dried amorphous SiO2, with strained, exposed Si and 1.4 free OH per nm², C atom (bonded to 3 H and C; one of 4 alike) of intact adsorbed Zr(NEtMe)4, coverage 0.69 per nm²
functional: r2SCAN+rVV10
remark: one small patch, and a learned potential made the glass; the surface is metastable, as it has a lower form; at best metastable, as a reacted form is lower
C–H bond length: 1.09 Å
d(C–C): 1.51 Å
height relative to the topmost heavy atom of the surface before adsorption: 0.7 Å

breaking of the Zr-O bond in a cluster model of ZrO₂, Zr(OH)F₂-OZr(OH)₃, on reaction with H₃PO₄ in the aqueous phase, 3 additional explicit water molecules, 1 M etchant, pathway in which the metal first binds the incoming group
functional: PBE0-D3(BJ)/SMD//B3LYP-D4
remark: this method missed its lab check; the change with temperature is unreliable; the metal has fewer neighbors than in many solids, so may react far more easily than its film; the metal may hold too few waters; ωB97M-V's barriers on metals are below measured ones; forms with a further bridge, which can be much lower, were left out
log10 of the Eyring rate constant per bond (s⁻¹) at 80 °C and 1 M etchant: 4.9
log10 of the Eyring rate constant per bond (s⁻¹) at 160 °C and 1 M etchant: 6.3

bare Ru(0001) surface, band of the C-H stretch of CH bonded to two C and Ru (7 modes per cell) at the reacting site after the step RuCp2 → C10H9Ru* + H* (RuCp2 dissociates at a C-H bond of a ring), in-plane cell area of 1.0 nm²
functional: r2SCAN+rVV10
remark: such values missed their lab check in r2SCAN+rVV10; the product may have lower forms
intensity-weighted band center in the harmonic approximation: 3227 cm-1
band position with Morse anharmonic correction: 3101 cm-1
harmonic wavenumber ν̃ of the deuterated analogue (D instead of H): 2398 cm-1

interstitial H in amorphous In-Ga-Zn oxide (In:Ga:Zn = 3:1:2), 168-atom sample no. 3
functional: HSE06 (relaxed in HSE06)
remark: a learned potential made the glass; the activation energy is too high, to judge by measurements; corrected for the glass's own relaxation
minimax barrier for long-range diffusion starting at the lowest-energy site, charge state +1: 1.34 eV